First-principles data

- tetragonal Sr₂RuGeO₆ (I4/m): r²SCAN density of states within about 0.2 eV of the Fermi energy 0.300 states/eV per atom, degree of spin polarisation around E_F -99.87 %, largest atomic spin magnetic moment 1.098 Bohr magnetons
- PbBiFeTiO6 (Imm2), -0.5% biaxial strain in the (100) plane: r²SCAN maximum distance from Pb to its first-shell neighbors 2.798 Å, relative change in the (100) interplanar spacing 0.261 %
- CaFeO2 (P4/mmm): GGA-PBE density of states within about 0.2 eV of the Fermi energy 0.435 states/eV per atom, mean Fermi velocity ⟨v_F⟩ 3.619 10⁵ m/s, degree of spin polarisation around E_F -63.66 %, largest atomic spin magnetic moment 2.705 Bohr magnetons
- monoclinic HfSi₃O₈ (C2): GGA-PBE volume per atom 16.7 Å3/atom
- Nb3CrCN2 (I4mm), at 6 GPa: GGA-PBE density of states within about 0.2 eV of the Fermi energy 0.590 states/eV per atom, degree of spin polarisation around E_F 23.68 %, largest atomic spin magnetic moment 2.076 Bohr magnetons
- hexagonal W₂MoReS₈ (P-6m2): vdW-DF-C09 (remark: doubtful: it includes the strain energy of another functional's geometry) ΔE_f -1.07 eV per atom
- MgHg2N2 (P-3m1): GGA-PBE ΔE_f 0.64 eV per atom
- Mo3SnS8 (Pmm2), +2.4% biaxial strain in the (010) plane: GFN1-xTB (tight binding) (remark: doubtful: it relaxed to a cell whose proportions differ from the given one's by over 8%) volume per atom 18.8 Å3/atom
- tetragonal CsRbNaScF₆ (P4/nmm): rev-vdW-DF2 ΔE_f -3.43 eV per atom
- In5AlSb6 (Cm), +1.5% uniaxial strain along [010]: r²SCAN+SOC strain energy E_s 1.410 meV per atom, uniaxial tensile stress (negative in compression) 0.840 GPa
- KF (Fm-3m), at 7.5 GPa: GGA-PBE calculated energy band gap 7.10 eV [measured: KF (rock-salt, Fm-3m) at ambient pressure: band gap = 11.0 eV (approximate)]
- orthorhombic Ba₂TiSnO₆ (Pmm2), +1.6% uniaxial deformation along [001]: TASK (remark: doubtful) direction-averaged hole mass m_h (harmonic mean) 1.232 m_0
- carbon, 2D slab, uniaxial strain of +1% in the sheet plane, transverse to the shortest primitive vector: non-SCC DFTB+LJ (tight binding) (remark: doubtful: the k-mesh, or the interpolation on it, may be too coarse; without LO-TO splitting) highest phonon wavenumber at q = 0 (without LO–TO splitting) 1737 cm^-1
- tetragonal Be₂RuPt (P4/mmm), 6 GPa: GGA-PBE (remark: doubtful; without LO-TO splitting) highest phonon wavenumber at q = 0 (without LO–TO splitting) 970 cm^-1
- tetragonal KLiPbN₂ (P-4m2): GGA-PBE elastic modulus C44 7.15 GPa
- trigonal Se (P3221), +2% uniaxial strain along [0001], other dimensions held: PBE+D3(BJ) strain energy E_s 2.343 meV per atom, uniaxial tensile stress (negative in compression) 1.986 GPa